{"formula": "La2Ni2Ge2C", "sg": "C2/m", "xc": "DFT (r2SCAN)", "shear modulus [GPa]": 36.3, "Young's modulus [GPa]": 94.9, "Poisson ratio": 0.31, "density [g/cm³]": 7.02, "hydrostatic bulk modulus [GPa]": 73.1, "universal anisotropy index": 2.2}
{"formula": "Ti2Ni2In", "sg": "P4/mbm", "xc": "DFT (r2SCAN)", "shear modulus [GPa]": 72.9, "Young's modulus [GPa]": 189, "Poisson ratio": 0.29, "density [g/cm³]": 7.39, "hydrostatic bulk modulus [GPa]": 151, "universal anisotropy index": 0.05}
{"formula": "Mg4Bi2N", "sg": "I4/mmm", "xc": "DFT (r2SCAN)", "shear modulus [GPa]": 21.6, "Young's modulus [GPa]": 57.8, "Poisson ratio": 0.34, "density [g/cm³]": 6.17, "hydrostatic bulk modulus [GPa]": 60.1, "universal anisotropy index": 1.8}
{"formula": "Sc4CP2", "sg": "Pbam", "xc": "DFT (r2SCAN)", "shear modulus [GPa]": 66.7, "Young's modulus [GPa]": 165, "Poisson ratio": 0.24, "density [g/cm³]": 3.36, "hydrostatic bulk modulus [GPa]": 106, "universal anisotropy index": 0.03}
{"formula": "C12H9FN2O", "sg": "Cc", "xc": "r2SCAN+rVV10", "shear modulus [GPa]": 5.2, "Young's modulus [GPa]": 13.7, "Poisson ratio": 0.33, "density [g/cm³]": 1.47, "hydrostatic bulk modulus [GPa]": 11.9, "universal anisotropy index": 3.8}
{"formula": "ScPSe3S", "sg": "P-1", "xc": "r2SCAN+rVV10", "shear modulus [GPa]": 13.6, "Young's modulus [GPa]": 34.0, "Poisson ratio": 0.25, "density [g/cm³]": 3.91, "hydrostatic bulk modulus [GPa]": 19.7, "universal anisotropy index": 3.7}
{"formula": "GeVO(PO4)", "sg": "P-1", "xc": "r2SCAN+U", "shear modulus [GPa]": 45.5, "Young's modulus [GPa]": 101, "Poisson ratio": 0.11, "density [g/cm³]": 3.90, "hydrostatic bulk modulus [GPa]": 37.6, "universal anisotropy index": 1.2}
{"formula": "CoInF6", "sg": "P-1", "xc": "r2SCAN+U", "shear modulus [GPa]": 28.5, "Young's modulus [GPa]": 64.6, "Poisson ratio": 0.13, "density [g/cm³]": 4.57, "hydrostatic bulk modulus [GPa]": 24.4, "universal anisotropy index": 4.3}
{"formula": "Sr7Y6SeF30", "sg": "R-3", "xc": "DFT (r2SCAN)", "shear modulus [GPa]": 47.1, "Young's modulus [GPa]": 121, "Poisson ratio": 0.28, "density [g/cm³]": 5.01, "hydrostatic bulk modulus [GPa]": 93.5, "universal anisotropy index": 0.16}
{"formula": "MgZn2Al3", "sg": "Immm", "xc": "DFT (r2SCAN)", "shear modulus [GPa]": 30.1, "Young's modulus [GPa]": 79.3, "Poisson ratio": 0.32, "density [g/cm³]": 3.81, "hydrostatic bulk modulus [GPa]": 72.6, "universal anisotropy index": 0.74}
{"formula": "VCoAl", "sg": "Cmcm", "xc": "DFT (r2SCAN)", "shear modulus [GPa]": 115, "Young's modulus [GPa]": 283, "Poisson ratio": 0.23, "density [g/cm³]": 6.27, "hydrostatic bulk modulus [GPa]": 174, "universal anisotropy index": 0.15}
{"formula": "MgInAlO4", "sg": "P4122", "xc": "DFT (r2SCAN)", "shear modulus [GPa]": 75.5, "Young's modulus [GPa]": 199, "Poisson ratio": 0.32, "density [g/cm³]": 5.05, "hydrostatic bulk modulus [GPa]": 182, "universal anisotropy index": 1.7}